Simulation summary

formula; space group; system; functional; remark; magnetization M [μB/atom]
intermetallic CrCo7; P-6m2; -; LDA; doubtful; 0.78
intermetallic Fe6CoNi5; P2/m; at 9 GPa; r2SCAN; -; 1.76
FeSc2Si2 (iron scandium silicide); P4/mbm; on the lattice of FeTi2Si2; OFR2; -; 0.13
SnV2S5Te; P3m1; -; rev-vdW-DF2; -; 0.15
intermetallic UPt2Sn; P63/mmc; +0.8% biaxial strain in the (0001) plane; HSE06; -; 0.53
Ti2CrIr2CuGa2; P-4m2; -; PBEsol; -; 0.15
Fe2CrCSn; P4/mmm; +1% biaxial strain in the (001) plane; PBEsol; -; 0.73
In2PbMnCl6; R-3; -; r2SCAN; -; 0.50
RuCrSb2 (ruthenium chromium antimonide); Pmc21; -; r2SCAN; -; 0.80
ordered MnAl0.5Ga0.5; P4/mmm; -; PBEsol; -; 1.16
intermetallic Mn3Sn; P63/mmc; +3.6% shear strain between [0001] and [1-100]; HISS; -; 2.79
intermetallic Rh3Ni5; I-4m2; -; PBEsol; -; 0.47
intermetallic CePd2Zn3; P6/mmm; on the lattice of CeFe2Zn3; PBEsol; -; 0.00
FePdS2; P-6m2; -; OFR2; -; 0.45
intermetallic MnAu3Mg; P21/m; -; r2SCAN+rVV10; -; 0.86
α-manganese sulfate; -; -2.4% biaxial strain in the (001) plane; optB86b-vdW; -; 0.83
Fe4Pd4Pt5; I4/m; -; PBEsol; -; 1.17
intermetallic MoCo; Pm-3m; on the lattice of TiCo; PBEsol; -; 0.87
NpPd2Si2 (neptunium palladium silicide); I4/mmm; +2.4% biaxial strain in the (110) plane; PBEsol; not the ground state; 0.76
intermetallic Hf2CrNi; P4/mmm; on the lattice of Hf2CrPt; PBEsol; doubtful; 0.19
intermetallic MnIn12; Im-3; at 3 GPa; MS-PBEl; -; 0.28
Eu3HgSTe3; R3m; +2% biaxial strain in the (11-20) plane; r2SCAN; -; 2.62
intermetallic Fe5Co6Ga; Cmmm; -; PBEsol; -; 1.93
intermetallic Pt3Ni4Cu; I4/mmm; at 15 GPa; r2SCAN; doubtful; 0.49